DFT-LDA run on TiCoCuAl [F-43m], Zn on the Cu site, on 1 of 8 sublattice sites finished: D(E) averaged from about 0.4 eV below to about 0.4 eV above E_F = 0.739 states/eV per atom